β-Si₃N₄ (0001) with surface densities of 6.0 nm⁻² for OH and 6.0 nm⁻² for NH, C atom (in C2H5Zn; bonded to 2 H, C and Zn) of the adsorbed product of the step O-H* + ZnEt2 → O-ZnEt* + C2H6, surface concentration Γ = 0.67 nm⁻²
functional: r²SCAN on r²SCAN+rVV10 geometries
remark: the surface is metastable, as it has a lower form; the product may have lower forms
ground-state Bader charge of C: -0.27 e
QTAIM charge of C in the presence of the core hole, including the hole's charge: -1.13 e
adsorbate Bader electron gain in the core-hole state (overstates charge transfer): 0.16

AlH₃_ads + CuCl_ads → AlH₃Cl_ads + Cu_ads on mixed Al/Cu-terminated θ-CuAl₂(101)
functional: harmonic transition-state theory on optB88-vdW//rev-vdW-DF2
remark: the same calculation in rev-vdW-DF2 missed its lab check on barriers
log10 of the forward rate constant in site⁻¹ s⁻¹ at 200 °C and unit coverages: 10.2
log10 of the forward rate constant in site⁻¹ s⁻¹ at 300 °C and unit coverages: 10.6
log10 of the forward rate constant in site⁻¹ s⁻¹ at 400 °C and unit coverages: 10.8
log10 kb (s⁻¹ per site, unit coverages) at 300 °C: 10.9

(111) surface of cubic bixbyite In₂O₃, initially clean, following adsorption of 6.8 HCl nm⁻², 1.78 nm^2 surface supercell
functional: r²SCAN+rVV10
remark: a rebuilt layer, which a real surface needn't reach
mean Bader charge of added Cl bonded to 1 In: -0.60 e
mean Cl-In bond length for added chlorine bonded to 1 In: 2.365 Å

bixbyite Y₂O₃, Hf(Y)–Hᵢ complex, charge -1, C1 symmetry, atom: the defect's H, with 4 Y and 6 O as neighbours
functional: r²SCAN
Einstein frequency along the stiffest axis (all other atoms fixed): 1164 cm^-1
middle principal Einstein frequency of the atom with the rest of the lattice held fixed: 1099 cm^-1
single-atom vibrational frequency in the softest direction with all other atoms frozen: 915 cm^-1

H interstitial in an amorphous Sn-Zn mixed oxide (Sn:Zn = 1:2 by moles of metal)
functional: HSE06 (relaxed in HSE06)
remark: a learned potential made the glass; not checked against measurements; the RPA puts such levels lower in energy; some of its traps are shallow in r2SCAN, and may ionise in a larger cell
SD of the (+1/-1) CTL over sites: 0.25 eV
transition energy E(+1/-1), standard deviation over sites, after any downhill jump in each charge state: 0.24 eV
SD over sites of the (+1/-1) CTL (hydridic H only at q = -1): 0.25 eV

aqueous-phase attack of the H₂F₃⁻ ion that cleaves the Si–N bond of SiH(OH)₂-NHSiH₃ (a cluster representing silicon nitride), extra explicit waters: 3, etchant: 1 M, mechanism: associative
functional: ωB97M-V/SMD//B3LYP-D4
remark: this method missed its lab check; ωB97M-V's Si-N barriers are far below those from measured etch rates
electronic part (gas phase) of the Gibbs activation barrier at 25 °C: -1.7 kJ/mol
solvation part of ΔG_act (continuum model, T = 25 °C): -22.4 kJ/mol
ZPE part of the Gibbs barrier (25 °C): 14.6 kJ/mol
thermal enthalpy term in the activation free energy at 25 °C: -2.5 kJ/mol
−TΔS‡ at 25 °C: 58.7 kJ/mol

amorphous In-Ga oxide (In:Ga = 1:5), Ga atom (bonded to 5 O; 3.82 Å from the defect) at an O vacancy holding one H (charge -1; as H on metal; the missing O was bonded to 1 In and 2 Ga; nearest metals Ga at 1.8 Å, In at 2.1 Å, Ga at 2.1 Å, Ga at 3.4 Å and Ga at 3.6 Å)
functional: LAK on r²SCAN geometries
remark: such values missed their lab check; a learned potential made the glass; metals trap two of the electrons, and in HSE06 such forms are almost never as stable as charge +1
C_Q(⁷¹Ga): -12.3 MHz

Hf₀.₅Zr₀.₅O₂ in the polar orthorhombic (Pca2₁) phase with anion-site C (1.56%) and compensating vacancies on 1.56% of the O sites, unstressed, one Hf₁₆Zr₁₆CO₆₂ SQS, uniform polarization inversion, SA-type oxygen displacement across the cation planes, Pbcm structure on the path
functional: r²SCAN
remark: the same calculation in r2SCAN+rVV10 missed its lab check; real films switch at far lower fields
forward intrinsic coercive field (maximum-slope estimate from the switching path): 17.8 MV/cm
intrinsic coercive field from max. dE/dP along the path, backward switching: 18.5 MV/cm